Simulation summary

ZrGeSiN4 (I212121), Al substituting for Ge, 1 in 4 by r2SCAN => net μ_spin per cell 0.959 μB, largest on-site spin moment 0.231 μB
Sn2Si3C2Ge3 (C2), Fe substituting for Sn, 1 in 6 by r2SCAN => net μ_spin per cell 2.013 μB, largest on-site spin moment 2.486 μB